First-principles data

Task: estimate the PBE result for a (0 1 0)-oriented surface of InGaPAs [Cm] (6.2 Å film).
Answer: surface energy 0.58 J m⁻²

Q: What does SevenNet-0 (machine-learned potential) give for a (11-20)-oriented surface of MgBi₂TiO₆ [R-3] (11.3 Å film)?
A: The surface energy is 0.70 J m⁻².

Task: estimate the PBE result for the (010) surface of In2GaAsSb2 [Imm2] (13.5 Å film).
Answer: surface energy 0.38 J m⁻²

Task: estimate the r2SCAN result for a (0 1 0)-oriented surface of HfZrH₄ [C2/m] (7.0 Å film) (remark: doubtful: it includes the strain energy of another functional's geometry).
Answer: surface energy 1.91 J m⁻²

Task: estimate the MACE-MPA-0 (machine-learned potential) result for a (0 0 1)-oriented surface of Mg₄Sb₂O [I4/mmm] (14.4 Å film).
Answer: surface energy 0.39 J m⁻²

Task: estimate the MACE-MPA-0 (machine-learned potential) result for the (100) surface of Mg2SnSiN4 [I-4] (4.7 Å film).
Answer: surface energy 1.60 J m⁻²

Q: What does SevenNet-l3i5 (machine-learned potential) give for a (0001)-oriented surface of hexagonal Lu₂O₃ (17.2 Å film)?
A: The surface energy is 0.76 J m⁻².

Q: What does LDA give for a (0 1 0)-oriented surface of CrVP₂ [Imm2] (6.3 Å film) (remark: doubtful)?
A: The surface energy is 3.12 J m⁻².

Task: estimate the PBE+D3 result for a (0 1 0)-oriented surface of In₂AlAs₂Sb [Imm2] (8.6 Å film) (remark: doubtful: it includes the strain energy of another functional's geometry).
Answer: surface energy 0.68 J m⁻²

Q: What does PET-OMat-S (machine-learned potential) give for the (100) surface of CoPdGe2 [Pmn21] (5.1 Å film)?
A: The surface energy is 1.19 J m⁻².

Q: What does PET-OMat-S (machine-learned potential) give for the (11-20) surface of Cd2SeTe [P3m1] (4.5 Å film)?
A: The surface energy is 0.15 J m⁻².

Q: What does PET-OMAD-S (machine-learned potential) give for a (0 1 0)-oriented surface of Sr₂HfZrN₄ [C2/m] (5.0 Å film)?
A: The surface energy is 1.91 J m⁻².